DFT results

crystal & system & theory & work function [eV] \\
\hline
VS2 & two-dimensional (2D) nanosheet & DFT-PBEsol & 5.5 \\